Calculated properties

crystal & space group & system & method & remark & formation energy [eV] \\
\hline
monoclinic ordered Sb$_2$S$_{1.5}$Te$_{1.5}$ & #8 & $\mathrm{S_{Te}}^{×}$ center (site 2 of 3), supercell size: 30 atoms, reference: pure elements & LDA & doubtful: it includes the strain energy of another functional's geometry & -0.27 \\
rhombohedral barium metatitanate & #160 & $\mathrm{Va_{Ti}}^{×}$ center, supercell size: 35 atoms, reference: pure elements & MACE-MPA-0 (machine-learned potential) & - & 13.13 \\
tetragonal Cu$_2$YLaSb$_4$ & #99 & $\mathrm{B_{i}}^{×}$ center, supercell size: 32 atoms, reference: pure elements & r2SCAN & doubtful: it includes the strain energy of another functional's geometry & 2.61 \\
tetragonal Si$_3$CGe$_2$ & #119 & $\mathrm{Ge_{Si}}^{×}$ center (next to 2 C), supercell size: 30 atoms, reference: pure elements & LDA & - & 0.31 \\
monoclinic BiSb$_3$SeTe$_5$ & #8 & $\mathrm{Li_{i}}^{×}$ center, supercell size: 30 atoms, reference: pure elements & vdW-DF-C09 & doubtful: it includes the strain energy of another functional's geometry & -0.60 \\
ZnTe & F-43m & neutral Te vacancy, 32-atom cell, Zn-rich & PET-OMat-S (machine-learned potential) & - & 2.00 \\
trigonal ordered W$_{0.5}$Mo$_{0.5}$SeTe & #156 & $\mathrm{Va_{W}}^{×}$ center, supercell size: 24 atoms, reference: pure elements & LDA & doubtful: it includes the strain energy of another functional's geometry & 3.30 \\
Mg2Ni3P & R-3m & neutral P-on-Mg antisite, 24-atom cell, from the pure elements & PBE & - & 0.92 \\
xenotime-type lutetium orthoarsenate & - & $\mathrm{Va_{As}}^{×}$ center, supercell size: 48 atoms, reference: pure elements & PBEsol & - & 8.74 \\
monoclinic ordered Sc$_{0.25}$In$_{0.25}$Ga$_{0.25}$Al$_{0.25}$N & #10 & $\mathrm{Sc_{In}}^{×}$ center, supercell size: 32 atoms, reference: pure elements & LDA & doubtful: it includes the strain energy of another functional's geometry & -4.68 \\
hcp Ir & P63/mmc & neutral Ir interstitial, 36-atom cell, from the pure elements & r2SCAN & - & 9.67 \\
cubic ordered Al$_{0.75}$In$_{0.25}$Sb & #215 & $\mathrm{Al_{In}}^{×}$ center, supercell size: 32 atoms, reference: pure elements & PBE & doubtful & -0.14 \\